crystal	space group	method	result
Pd$_6$Bi	R$\bar{3}$m	r2SCAN	shortest Pd–Pd distance 2.61 angstrom; nearest-neighbour Pd–Bi distance 2.75 angstrom
Sc$_4$Ni$_2$PdIn	R$\bar{3}$m	r2SCAN	nearest-neighbour Sc–Pd distance 2.71 angstrom; nearest-neighbour Sc–Ni distance 2.77 angstrom; nearest-neighbour Sc–In distance 2.91 angstrom
CrZrS$_2$Br$_2$	Pmm2	r²SCAN+rVV10	nearest-neighbour Cr–S distance 2.46 angstrom; nearest-neighbour Zr–S distance 2.51 angstrom; nearest-neighbour Cr–Br distance 2.53 angstrom; nearest-neighbour Zr–Br distance 2.71 angstrom
UOICl	R3m	r²SCAN+rVV10	nearest-neighbour U–O distance 2.27 angstrom; nearest-neighbour U–Cl distance 2.93 angstrom; nearest-neighbour O–I distance 3.25 angstrom
Zr2AgC	R-3m	r2SCAN	nearest-neighbour Zr–C distance 2.30 angstrom; nearest-neighbour Zr–Ag distance 3.05 angstrom
Fr$_2$LiSbBr$_6$	Fm$\bar{3}$m	r²SCAN+rVV10	nearest-neighbour Li–Br distance 2.73 angstrom; nearest-neighbour Sb–Br distance 2.79 angstrom; nearest-neighbour Fr–Br distance 3.91 angstrom
La$_4$IrAsTe$_2$	P2/m	r²SCAN+rVV10	nearest-neighbour La–Ir distance 2.79 angstrom; nearest-neighbour La–As distance 3.01 angstrom; nearest-neighbour La–Te distance 3.24 angstrom
Sr$_3$La$_3$Au$_4$	Amm2	r2SCAN	nearest-neighbour La–Au distance 3.19 angstrom; shortest Au–Au distance 3.23 angstrom; nearest-neighbour Sr–Au distance 3.28 angstrom